First-principles data

According to PBE, the strontium zirconium lead oxide Sr$_{2}$ZrPbO$_{6}$ in P4/mmm (remark: without LO-TO splitting) has a maximum zone-center phonon frequency (no LO-TO splitting) of 743 1/cm. At the AM05 level, the indium gallium aluminum phosphide In$_{2}$Ga$_{3}$AlP$_{6}$ in P3m1 (remark: doubtful: it includes the strain energy of another functional's geometry) shows a heat of formation of -0.32 eV per atom. According to optB88-vdW, Sn2ZrTiO6 in Pmm2 (+1% uniaxial strain along [001]) (remark: doubtful) has an average electron effective mass of 1.38 m_e. At the PBEsol level, wurtzite LiBr (-1.5% uniaxial deformation along [1$\bar{1}$00]) shows a mean transverse strain ε$_{trans}$ of 0.564 %. At the PBEsol level, InAl2Sb3 in P3m1 shows a V/N of 31.0 Å³/atom. According to PBE, WMoIrPt in Pmm2 has a near-Fermi-level density of states (DOS, window half-width ≈ 0.2 eV) of 0.507 states/eV per atom and a Fermi-surface average of v$_{F}$ of 5.320 10⁵ m/s. At the r2SCAN+D3(BJ) level, B4N3P in P-6m2 (remark: doubtful: the gap is so narrow that the bands may be inverted) shows a directionally averaged hole effective mass (harmonic mean) of 0.046 m_e. According to PBE, D023 HfAl$_{3}$ (+2% isotropic strain within the (110) plane) has a near-Fermi-level density of states (DOS, window half-width ≈ 0.2 eV) of 0.280 states/eV per atom, an elastic strain energy of 10.52 meV per atom and an average of the two in-plane principal stresses (tension taken as positive) of 4.688 GPa.